monazite-type CaSO4 (#14), neutral O_i, 24-atom cell by HSE06 -> largest host-atom relaxation distance 0.821 Å
hexagonal FePt3 (#194), neutral V_Fe, 24-atom cell, Pt-rich by PBEsol -> formation energy E_f 0.9 eV
Ti5CN4 (I4/mmm), neutral N vacancy (site 2 of 2), 50-atom cell, from the pure elements by LDA (remark: doubtful: it includes the strain energy of another functional's geometry) -> formation energy E_f 3.4 eV
rhombohedral CaRuGa2 (#166), (11-20) slab, 8.4 Å film by HSE06 -> theoretical energy band gap 0.0 eV